DFT results

crystal  system  functional  remark  result
amorphous SiO$_2$ with one OH group per six Si atoms (Si$_{36}$O$_{75}$H$_6$ model)  reaction Si-OH + NH3 → Si-NH2 + H2O of one molecule with one Si-OH bond, one site selected for low TS energy, d(Si–O) = 1.61 Å, ∠Si–O–H = 125°, attacked Si with 4 O neighbors, leaving O with 1 H and 1 Si  PBE0-D3(BJ) on r2SCAN+rVV10 geometries  the glass is a bond-switching model  calculated gap of the cell at Γ (before the molecule comes) 8.08 eV; calculated gap of the cell at Γ (with the molecule beside it, before it reacts) 7.73 eV; calculated gap of the cell at Γ (at the transition state) 6.44 eV; calculated gap of the cell at Γ (in the product) 6.47 eV
hydrogenated amorphous silicon carbonitride (a-SiCN:H, 39 at.% H, Si$_{36}$N$_{22}$C$_{28}$H$_{54}$ cell)  reaction Si-CH3 + H2O → Si-OH + CH4 of one molecule with one Si-CH3 bond, attack on Si bonded to 2 N and 2 C, cleaving one typical 1.86 Å bond to C that carries 3 H and 1 Si, at 110°, 110° and 113° to that bond  PBE0-D3(BJ) on r2SCAN+rVV10 geometries  the glass is a bond-switching model  calculated gap of the cell at Γ (before the molecule comes) 5.67 eV; calculated gap of the cell at Γ (with the molecule beside it, before it reacts) 5.68 eV; calculated gap of the cell at Γ (at the transition state) 5.73 eV; calculated gap of the cell at Γ (in the product) 5.67 eV
amorphous hydrogenated silicon nitride (SiN:H) with 20 atomic percent hydrogen (simulation cell Si$_{44}$N$_{62}$H$_{26}$)  reaction Si-H + HF → Si-F + H2 of one molecule with one Si-H bond, single site chosen for low product energy, bond length: 1.49 Å, attacked Si coordination: 1 H + 3 N, leaving H coordination: 1 Si  PBE0-D3(BJ) on r2SCAN+rVV10 geometries  the glass is a bond-switching model  calculated gap of the cell at Γ (before the molecule comes) 6.19 eV; calculated gap of the cell at Γ (with the molecule beside it, before it reacts) 6.07 eV; calculated gap of the cell at Γ (at the transition state) 6.09 eV; calculated gap of the cell at Γ (in the product) 6.11 eV
vitreous Si$_4$O$_5$N$_2$  reaction Si-N + HF → Si-F + H-N of one molecule with one Si-N bond, one bond of length 1.84 Å, chosen for low product energy, between the attacked Si (bound to 3 O and 1 N) and the departing N (bound to 3 Si, at 110° and 142° to the bond)  PBE0-D3(BJ) on r2SCAN+rVV10 geometries  a learned potential made the glass  calculated gap of the cell at Γ (before the molecule comes) 6.07 eV; calculated gap of the cell at Γ (with the molecule beside it, before it reacts) 6.21 eV; calculated gap of the cell at Γ (at the transition state) 6.03 eV; calculated gap of the cell at Γ (in the product) 6.39 eV
amorphous MgSiO3  reaction Si-O + H2O → Si-OH + H-O of one molecule with one Si-O bond, at one 1.6 Å bond picked for a low transition state, with the attacked Si bonded to 4 O, and the leaving O to 1 Si and 3 Mg at angles of 116°, 118° and 139° to the bond  PBE0-D3(BJ) on r2SCAN+rVV10 geometries  a learned potential made the glass; the attacked bond doesn't fully break  calculated gap of the cell at Γ (at the transition state) 6.11 eV; calculated gap of the cell at Γ (in the product) 6.09 eV
porous carbon-doped oxide (SiCOH) with a methyl-to-silicon ratio of 2:3 (Si$_{27}$C$_{18}$O$_{45}$H$_{54}$ supercell)  reaction Si-CH3 + HF → Si-F + CH4 of one molecule with one Si-CH3 bond, at one 1.84 Å bond picked for a low transition state, with the attacked Si bonded to O at 1.62, O at 1.62, O at 1.63 and C at 1.84 Å, and the leaving C to H at 1.09, H at 1.09, H at 1.10 and Si at 1.84 Å at angles of 110°, 111° and 111° to the bond  PBE0-D3(BJ) on r2SCAN+rVV10 geometries  the glass is a bond-switching model  calculated gap of the cell at Γ (before the molecule comes) 7.70 eV; calculated gap of the cell at Γ (with the molecule beside it, before it reacts) 7.75 eV; calculated gap of the cell at Γ (at the transition state) 7.64 eV; calculated gap of the cell at Γ (in the product) 7.80 eV
B/P co-doped amorphous silica (3 B and 2 P per 14 Si, Si$_{28}$B$_6$P$_4$O$_{75}$ supercell)  reaction P-O + H2 → P-H + H-O of one molecule with one P-O bond, single representative site, bond length 1.56 Å, bond angle 143° at the leaving O, nearest neighbors 4 O for the attacked P and 1 P and 1 Si for the leaving O  PBE0-D3(BJ) on r2SCAN+rVV10 geometries  the glass is a bond-switching model; the highest of 2 saddles; the H passes by way of another atom; a higher saddle may lie on the way  calculated gap of the cell at Γ (at the transition state) 5.90 eV
vitreous ZrSiO$_4$  reaction Zr-O + H2O → Zr-OH + H-O of one molecule with one Zr-O bond, local geometry of one site picked for a low-energy final state: 2.02 Å bond from the attacked Zr (6 O ligands) to the leaving O (bound to 3 Zr, angles to the bond 92° and 159°)  PBE0-D3(BJ) on r2SCAN+rVV10 geometries  a learned potential made the glass  calculated gap of the cell at Γ (before the molecule comes) 6.26 eV; calculated gap of the cell at Γ (with the molecule beside it, before it reacts) 6.37 eV
vitreous Hf$_2$Si$_2$O$_5$N$_2$  reaction Si-O + HF → Si-F + H-O of one molecule with one Si-O bond, for a typical Si–O bond of 1.68 Å, with 2 O and 2 N neighbors on the attacked Si and 1 Si and 2 Hf on the leaving O, whose other bonds make angles of 92° and 127° with this bond  r2SCAN+rVV10  a learned potential made the glass; the attacked bond doesn't fully break  calculated gap of the cell at Γ (in the product) 3.35 eV
amorphous Si2N2O  reaction Si-O + H2O → Si-OH + H-O of one molecule with one Si-O bond, at one 1.67 Å bond picked for a low product, with the attacked Si bonded to 2 O and 2 N, and the leaving O to 2 Si at an angle of 89° to the bond  r2SCAN+rVV10  a learned potential made the glass; the highest of 2 saddles  calculated gap of the cell at Γ (at the transition state) 3.20 eV
vitreous SiO$_2$  reaction Si-O + H2S → Si-SH + H-O of one molecule with one Si-O bond, single typical site: bond length 1.61 Å, Si under attack with 4 O neighbors, departing O with 2 Si neighbors and a bond angle of 158°  PBE0-D3(BJ) on r2SCAN+rVV10 geometries  a learned potential made the glass  calculated gap of the cell at Γ (before the molecule comes) 8.24 eV; calculated gap of the cell at Γ (with the molecule beside it, before it reacts) 6.13 eV; calculated gap of the cell at Γ (at the transition state) 6.14 eV; calculated gap of the cell at Γ (in the product) 6.73 eV
vitreous Zn$_2$SiO$_4$  reaction Si-O + H2O → Si-OH + H-O of one molecule with one Si-O bond, single typical site, bond length 1.65 Å, target Si coordination: 4 O, leaving O coordination: 1 Si and 2 Zn, angles to the bond at O: 117°, 134°  PBE0-D3(BJ) on r2SCAN+rVV10 geometries  a learned potential made the glass  calculated gap of the cell at Γ (before the molecule comes) 4.85 eV; calculated gap of the cell at Γ (with the molecule beside it, before it reacts) 4.91 eV; calculated gap of the cell at Γ (in the product) 4.76 eV
vitreous La$_2$Si$_2$O$_7$  reaction Si-O + H2O → Si-OH + H-O of one molecule with one Si-O bond, for cleavage of an individual 1.59 Å Si–O bond chosen for a low-lying transition state, target Si bearing 4 O, departing O shared by 1 Si and 2 La at 105° and 141° to that bond  PBE0-D3(BJ) on r2SCAN+rVV10 geometries  a learned potential made the glass; the attacked bond doesn't fully break; a higher saddle may lie on the way  calculated gap of the cell at Γ (at the transition state) 6.88 eV
amorphous hydrogenated silicon carbide (a-SiC:H) containing 42 at.% hydrogen (Si$_{40}$C$_{44}$H$_{60}$ model)  reaction Si-CH3 + HF → Si-F + CH4 of one molecule with one Si-CH3 bond, a single bond of length 1.85 Å selected for low TS energy, target Si bound to 4 C, departing C bound to 3 H plus 1 Si at 105°, 111° and 116° from the bond  PBE0-D3(BJ) on r2SCAN+rVV10 geometries  the glass is a bond-switching model  calculated gap of the cell at Γ (before the molecule comes) 4.57 eV; calculated gap of the cell at Γ (with the molecule beside it, before it reacts) 4.57 eV; calculated gap of the cell at Γ (at the transition state) 4.54 eV; calculated gap of the cell at Γ (in the product) 4.58 eV
vitreous SrTiO$_3$  reaction Sr-O + H2O → Sr-OH + H-O of one molecule with one Sr-O bond, at one 2.41 Å bond picked for a low product, with the attacked Sr bonded to 7 O, and the leaving O to 1 Ti and 3 Sr at angles of 98°, 112° and 116° to the bond  PBE0-D3(BJ) on r2SCAN+rVV10 geometries  a learned potential made the glass; the attacked bond doesn't fully break  calculated gap of the cell at Γ (at the transition state) 5.66 eV; calculated gap of the cell at Γ (in the product) 5.61 eV
vitreous As$_2$Se$_3$  reaction As-As + H2O → As-OH + H-As of one molecule with one As-As bond, at one 2.55 Å bond picked as typical, with the attacked As bonded to 2 Se and 1 As, and the leaving As to 2 Se and 1 As at angles of 101° and 103° to the bond  PBE0-D3(BJ) on r2SCAN+rVV10 geometries  a learned potential made the glass; the attacked bond doesn't fully break  calculated gap of the cell at Γ (at the transition state) 2.49 eV; calculated gap of the cell at Γ (in the product) 2.35 eV